[r2SCAN] tetragonal Al2 Hf1 Ir2 Mn2 Ti1 (P-4m2): formation energy relative to the convex hull = 26 meV atom⁻¹, cohesive energy Ec = 5.59 eV/atom, crystal density = 10.62 g/cm^3, ΔHf (incl. SOC) = -0.727 eV/atom
[r2SCAN+rVV10] monoclinic Bi1 Ga1 In2 S6 (P21/m): effective mass of holes in the [101] direction = 1.1 m_0, b-axis hole effective mass = 1.2 m_0, mh* at 6° from [10−1] = 6.9 m_0
[r2SCAN+rVV10] orthorhombic Bi2 Si1 Y5 (Pnma): per-atom electron population of the occupied Y(4d) states = 2.1, centre of gravity of the occupied Y 4d states with respect to the Fermi energy = -1.79 eV, per-atom electron population of the occupied Si(3p) states = 3.2, centre of gravity of the occupied Si 3p states with respect to the Fermi energy = -2.13 eV, per-atom electron population of the occupied Bi(6s) states = 1.6, centre of gravity of the occupied Bi 6s states with respect to the Fermi energy = -11.40 eV
[HSE06] cubic K2Sn2O3: calculated band-gap energy = 1.86 eV
[r2SCAN+rVV10] LaAg2SnSe4 (P2/m): average QTAIM charge of Ag = 0.38 e, average QTAIM charge of La = 1.81 e, average QTAIM charge of Sn = 1.06 e, average QTAIM charge of Se = -0.91 e
[r2SCAN] orthorhombic Ag1 Al2 Ba1 (Cmcm): cell volume per atom = 26.1 Å^3/atom
[r2SCAN+rVV10] monoclinic K2 Rb1 Te4 U1 (P2/m): cell volume per atom = 39.7 Å^3/atom
[HSE06] rhombohedral I6 Li2 Tc1 (R-3): calculated band-gap energy = 1.78 eV